Q: What does HSE06 ΔSCF give for an O atom (bonded to 2 Si at 1.63 to 1.67 Å with an angle of 117°; 3.1 Å from the defect's centre; 0.4 Å into the amorphous SiO2 from the interface) at a Ge dangling bond (backed by two Si and one Ge) (charge +1; 1.7 Å into the Si0.5Ge0.5 from the interface) in a stack of SiO2 on relaxed Si0.5Ge0.5(001) (remark: atoms' shifts narrowly missed their lab check; one small model of the interface; the alloy is an ordered stand-in)?
A: The ΔBE (O 1s, same atom, with defect minus without) is 0.48 eV.

Q: What does r²SCAN ΔSCF give for an O atom (neighbours Zn at 1.96 Å (which has 4 O), Zn at 2.03 Å (4 O), Zn at 2.05 Å (4 O), Zn at 2.10 Å (4 O)) in amorphous GaZnO_x (Ga/Zn = 1/5) (no defects, quench #2) (remark: not checked against measurements; a learned potential made the glass)?
A: The oxygen 1s core-level binding energy minus its mean value in the film without defects is -0.20 eV.